DFT results

- the reaction CH3CH2I* → CH3CHI* + H* on Mo(110) precovered with 2.9 (CH3)3CN per nm², 1.75 nm² cell: optB88-vdW//rev-vdW-DF2 (remark: not checked against measurements) reaction energy (each species adsorbed separately) 1.45 eV
- reaction Ir(C2H4)2(Cp)* → Ir(C2H4)(Cp)* + C2H4* on Ir(211) precovered with 4.4 CO per nm², 1.82 nm² cell: optB88-vdW//rev-vdW-DF2 (remark: the same calculation in rev-vdW-DF2 missed its lab check on clean surfaces' barriers; the barrier may be far too high, as the path may not begin at the reactant's lowest pose; any barrier to entering the layer is left out) energy of the transition state relative to the gas-phase reactant -2.63 eV
- 7 at.% F-doped silica glass (SiOF) modeled as Si36F8O68, reaction Si-O + H2S → Si-SH + H-O of one molecule with one Si-O bond, at one 1.59 Å bond picked as typical, with the attacked Si bonded to 1 F and 3 O, and the leaving O to 2 Si at an angle of 153° to the bond: r²SCAN+rVV10 (remark: the glass is a bond-switching model; the attacked bond doesn't fully break) zero-point correction to the reaction energy (from the free gas and the empty glass) 0.15 eV
- rhombohedral AlLaO3 in R-3c, no. 167, beryllium-on-lanthanum substitution: r²SCAN with HSE06 band edges (remark: this method missed its lab check) highest stable charge 1 e, lowest stable charge -1 e
- In-Ga-Zn oxide (amorphous, 5:1:6 metal atomic ratio), O atom (bonded to 2 In, 1 Ga and 1 Zn; 3.37 Å from the defect) at an O vacancy with one H 2.6 Å away (charge -1; as H on metal; the missing O was bonded to 2 In and 2 Zn; the metals nearest to the vacant site are In at 1.6 Å, In at 1.9 Å, Zn at 2.6 Å, Zn at 2.7 Å and Zn at 2.9 Å): DFT (r2SCAN) (remark: not checked against measurements; a learned potential made the glass; it may ionize in a larger cell; metals trap two of the electrons, and in HSE06 such forms are almost never as stable as charge +1; without the cell's charged background, about 0.2 eV higher per unit of positive charge; with the core hole its sign may differ) initial-state O 1s binding-energy shift (relative to its element's mean in the defect-free film) -0.25 eV, initial-state O 1s binding-energy shift (relative to the same atom without the defect) -0.36 eV
- α-quartz SiO2 in P3221, N on O's site next to interstitial Li, charge +1, spin 1/2, about C1 symmetry, nucleus: O with 2 Si at 1.61 to 1.62 Å, 2.65 Å from the atom with the most spin: r²SCAN on HSE06 geometries (remark: in a test radical the isotropic part was over 25% off the all-electron value) isotropic ¹⁷O hyperfine coupling a -12.0 MHz, axial ¹⁷O hyperfine coupling b (A∥ = a + 2b) -5.41 MHz
- amorphous In-Ga-O with In:Ga = 3:1, O atom (bonded to 3 In and 1 Ga; 2.80 Å from the defect) at an O vacancy (charge 0; the missing O was bonded to 3 In and 1 Ga; nearest metals In at 1.5 Å, In at 2.4 Å, Ga at 2.5 Å, In at 2.6 Å and In at 2.8 Å): DFT (r2SCAN) (remark: not checked against measurements; a learned potential made the glass; it may ionize in a larger cell; includes a lasting rearrangement of the glass; with the core hole its sign may differ) initial-state O 1s binding-energy shift (relative to its element's mean in the defect-free film) 0.65 eV, initial-state O 1s binding-energy shift (relative to the same atom without the defect) 0.19 eV
- the reaction Rh(acac)3* → Rh(acac)2* + acac* on Rh(111) precovered with 5.7 CO per nm², 1.57 nm² cell, acac: acetylacetonate: RPBE//rev-vdW-DF2 (remark: the saddle has no imaginary mode on a rigid slab; DFT didn't follow the whole path; the clean surface's value is doubtful) energy of the transition state less that on the clean surface, both relative to the gas 1.60 eV
- second transition state in the aqueous cleavage of the Si-P bond of SiH2(OH)-PH2 (a cluster model of phosphorus-doped silicon) by NH2O⁻, 3 further explicit waters, etchant at 1 mol/L, associative path; at this point: Si-P breaks: B3LYP-D4/C-PCM Si-P distance (bond to the leaving group) 3.201 Å, magnitude of the imaginary frequency 100 cm-1
- amorphous Al2O3 with 7.2 F per nm², I atom (bonded to Si) of intact adsorbed SiH2I2, coverage 0.90 per nm²: HSE06 ΔSCF on r²SCAN+rVV10 geometries (remark: not checked against measurements; one small patch, and a learned potential made the glass; the surface is metastable, as it has a lower form) core-level I 3d5/2 binding-energy shift (relative to I bonded to Si in gaseous SiH2I2) 0.10 eV
- β-Si3N4(0001) slab capped with 6.0 OH/nm² and 6.0 NH/nm², etch step (*N)SiF3 + HCl(g) → *NH + SiClF3(g) (HCl breaking the last Si-N back bond; once the site has reacted with 2 HF), 1.50 nm² cell: HSE06-D3(BJ)//r²SCAN+rVV10 (remark: not checked against measurements; a proton is already shared or passed in the adsorbed state; other bonds change too; the reference surface relaxed to a lower form; the surface is metastable, as it has a lower form) adsorption energy before reaction (negative if bound) -0.89 eV
- In-Ga-Zn oxide (amorphous, 2:1:3 metal atomic ratio), O atom (bonded to 1 In, 1 Ga and 2 Zn at 2.04 to 2.13 Å), defect-free, quenched sample 6: HSE06 on r²SCAN geometries (remark: such values missed their lab check; a learned potential made the glass) quadrupole coupling C_Q of ¹⁷O 2.94 MHz
- interstitial H near the interface of Al2O3 on cation-terminated In0.5Ga0.5As(001), 0.4 Å into the amorphous Al2O3 from interface 1, the upper cation-terminated (001) face of In0.5Ga0.5As against Al2O3, bonded to 1 O at charge +1, bonded to 1 In at charge -1: TASK (remark: one site in one model; a metastable level in HSE06; includes a wider rearrangement of the stack; the H stays a proton, with its electrons on the stack's own atoms; not converged with the cell's size; a charge may be bound only by the small cell; the same calculation in HSE06 missed its lab check) transition level above valence band of In0.5Ga0.5As (0/-1) 0.18 eV
- reaction Ti(N(CH3)2)3(Cp)* → Ti(N(CH3)2)2(Cp)* + N(CH3)2* on Si-terminated C54-TiSi2(111) precovered with 2.8 (Cp) per nm², 1.82 nm² cell: harmonic transition-state theory on RPBE//rev-vdW-DF2 (remark: may be too fast, as any rise to the separated fragments isn't counted) log10 of the reaction probability per collision from the gas (300 °C, if the layer doesn't block it) -30.7
- otherwise H-saturated Ge(110), reaction I* + H* → HI(g) (recombinative desorption) at two bonded surface atoms (Ge-I and Sn-H), 1.36 nm² cell: transition-state theory on HSE06-D3(BJ)//r²SCAN+rVV10 with a ωB97M-V cluster correction (remark: r2SCAN+rVV10 missed its lab check on barriers; the products lie above the transition state) log10 of the rate constant of crossing the barrier in s⁻¹ (300 °C) -2.9, log10 of the rate constant of crossing the barrier in s⁻¹ (400 °C) -0.5, log10 of the rate constant of crossing the barrier in s⁻¹ (500 °C) 1.3
- InGaZnO4 with an amorphous structure, In atom (with a share of the trapped electrons; neighbours O at 2.15, 2.15, 2.22, 2.23 and 2.50 Å; nearest metal In at 2.98 Å; 2.0 Å from the defect) at an O vacancy with one H 4.1 Å away (charge -1; as H on metal; the missing O was bonded to 2 Ga and 1 Zn; the metals nearest to the vacant site are In at 2.0 Å, In at 2.1 Å, In at 2.4 Å, Ga at 2.8 Å and Ga at 3.5 Å): LAK ΔSCF on r²SCAN geometries (remark: not checked against measurements; a learned potential made the glass; it may ionize in a larger cell; metals trap two of the electrons, and in HSE06 such forms are almost never as stable as charge +1; without the cell's charged background, about 0.2 eV higher per unit of positive charge) core-level In 3d binding-energy shift (relative to its element's mean in the defect-free film) -0.48 eV